When an ordered monolayer of the alcohol C18H38O (R-OH → RO* + H*, R = octadecyl, H* on a surface anion) on bare m-ZrO2(001) surface (coverage 3.73 molecules nm⁻², 1 per surface cell) is calculated with rev-vdW-DF2 (remark: this kind of calculation missed its lab check; such tilts were far too large), the θ_tilt of the chains (vs surface normal) is 50 deg.